Computed values

At the r2SCAN on HSE06 geometries level, a substitutional Ta impurity at the Zr site neighboring a substitutional Sr impurity at the Zr site (TaZr–SrZr) in monoclinic zirconium oxide (charge -2, spin 1/2, about C1 symmetry, nucleus: O with 1 Zr at 1.99 Å, 1 Ta at 2.00 Å and 1 Sr at 2.44 Å, 2.0 Å from the atom with the most spin) (remark: the sign means little, as η is near 1) shows a ¹⁷O NQCC of -1.70 MHz.